[LDA (VWN)] KScO₂ (space group R-3m), +1.6% (0001) biaxial strain, out-of-plane dimension fixed: calculated band-gap energy = 3.49 eV
[r2SCAN] AgCu2Ga (space group P4/mmm), +3% biaxial strain in the (001) plane, other dimensions held: ⟨d_NN⟩ = 2.622 Å, shortest bond length from Ga to its first coordination sphere = 2.574 Å, largest Ga–ligand distance in the first coordination shell = 2.574 Å
[r2SCAN] YSn₃ (space group Fm-3m), with the lattice vectors of YCd₃ (remark: without LO-TO splitting): maximum zone-center phonon frequency (no LO-TO splitting) = 154 1/cm
[LAK] Ca₂FeTaO₆ (space group P4/mmm): DOS within ~0.2 eV of E_F = 0.075 states/eV per atom, spin polarization P close to the Fermi level = -49.79 %, max. atomic spin moment m_s = 4.152 Bohr magnetons
[r2SCAN] 51R-SiC (space group R3m): calculated lowest direct band-gap energy E_dir = 3.525 eV [experimental value: SiC (3C, F-43m): smallest direct gap 6.0 eV (298 K)]
[PBE0@PBE] B₃N₂Sb (space group P31m): calculated band-gap energy = 2.52 eV
[LAK] CuSbTe₂ (space group R3m), under 6 GPa pressure: calculated band-gap energy = 0.00 eV
[r2SCAN] TaNiGe₂Si₂ (space group C2), under 5 GPa pressure: mean atomic volume = 14.3 Å^3/atom